crystal  symmetry  case  method  result  expt.
C14 TiCr2  P63/mmc  -3% biaxial strain in the (0001) plane, other dimensions held  HISS  D(E) averaged from about 0.4 eV below to about 0.4 eV above EF 0.398 states/eV per atom; elastic strain energy 42.60 meV atom⁻¹; mean in-plane stress (negative in compression) -18.97 GPa  -
orthorhombic uranium diantimonide  Pnma, #62  -  PBEsol+SOC  D(E) averaged from about 0.4 eV below to about 0.4 eV above EF 1.880 states/eV per atom; largest single-site spin moment (m_max) 1.650 μ_B; largest single-atom μ_orb (magnitude) 2.773 μ_B  USb2 (ZrSiS type, P4/nmm): ordered moment = 1.9 μB (for U)
Pd9AgBi2  P4/mmm  at 8 GPa  PBEsol  D(E) averaged from about 0.4 eV below to about 0.4 eV above EF 0.615 states/eV per atom  -
rhombohedral Ba2Ir3Pt  R-3m, #166  -  PBEsol  D(E) averaged from about 0.4 eV below to about 0.4 eV above EF 0.838 states/eV per atom  -
trigonal In3B3As4Sb2  P3m1, #156  -  mTASK  D(E) averaged from about 0.4 eV below to about 0.4 eV above EF 0.085 states/eV per atom  -
K2VCl3F  Immm  no spin  r²SCAN  D(E) averaged from about 0.4 eV below to about 0.4 eV above EF 0.788 states/eV per atom; energy relative to the solution obtained from ferromagnetic initial spins 2237 meV per V atom  -
Pt3Ni2CuAl6  Cmmm  -2.25% biaxial strain in the (001) plane  LDA  D(E) averaged from about 0.4 eV below to about 0.4 eV above EF 0.364 states/eV per atom  -
monoclinic Ti2Si2O7  C2/m, #12  -  r²SCAN  D(E) averaged from about 0.4 eV below to about 0.4 eV above EF 0.295 states/eV per atom; spin polarisation of the electronic states near the Fermi level 99.87 %; largest single-site spin moment (m_max) 0.702 μ_B  -
trigonal Nb5WC3N3  P3m1, #156  -1.5% biaxial strain in the (10-10) plane  r²SCAN  D(E) averaged from about 0.4 eV below to about 0.4 eV above EF 0.354 states/eV per atom; elastic strain energy 11.26 meV atom⁻¹; mean in-plane stress (negative in compression) -11.08 GPa  -
trigonal Ba3Nb2TiO9  P-3m1, #164  -  MS-B86bl  D(E) averaged from about 0.4 eV below to about 0.4 eV above EF 0.238 states/eV per atom  -
C10H4Sb2S2  P21/c  -  r²SCAN+D4  D(E) averaged from about 0.4 eV below to about 0.4 eV above EF 0.087 states/eV per atom  -
orthorhombic IrPb  Cmcm, #63  -  WC  D(E) averaged from about 0.4 eV below to about 0.4 eV above EF 0.604 states/eV per atom  -